Computed values

Crystal	Case	Functional	Remark	kt^2 [%]
wurtzite AlN with Mg on 25% of the cation sites and Ta on 12.5% of the cation sites	stress-free, one quasi-random Al30Mg12Ta6N48 cell	DFT (LDA)	the same calculation in r2SCAN+rVV10 missed its lab check	18.9
Ca-Hf co-doped wurtzite Al₀.₇₅Sc₀.₂₅N with 4.17% Ca and 4.17% Hf on the cation sites	stress-free, one quasi-random Al32Sc12Hf2Ca2N48 cell	r2SCAN+rVV10	this method missed its lab check	16.9
wurtzite AlN with Sc on 29.2% of the cation sites	stress-free, one quasi-random Al34Sc14N48 cell	hybrid DFT (HSE06)	the same calculation in r2SCAN+rVV10 missed its lab check	17.9
wurtzite AlN with Li on 2.08% of the cation sites and Si on 4.17% of the cation sites	stress-free, one quasi-random Al45Si2LiN48 cell	DFT (r2SCAN)	the same calculation in r2SCAN+rVV10 missed its lab check	6.6
wurtzite AlN with La on 16.7% of the cation sites	(0001) film at +1% biaxial strain, one quasi-random Al40La8N48 cell	DFT (r2SCAN)	the same calculation in r2SCAN+rVV10 missed its lab check	4.5
wurtzite Al₀.₇₅Sc₀.₂₅N doped with Hf (6.25% of cation sites), charge-compensated by cation vacancies (2.08% of cation sites)	(0001) film at +1% biaxial strain, one quasi-random Al32Sc12Hf3N48 cell	DFT (LDA)	the same calculation in r2SCAN+rVV10 missed its lab check	31.4
wurtzite AlN with B on 8.33% of the cation sites	(0001) film at +2% biaxial strain, one quasi-random Al44B4N48 cell	DFT-PBEsol	the same calculation in r2SCAN+rVV10 missed its lab check	12.1
indium-doped wurtzite GaN (33.3% of cation sites)	(0001) film at 0% biaxial strain, one quasi-random Ga32In16N48 cell	DFT (r2SCAN)	not checked against measurements	2.4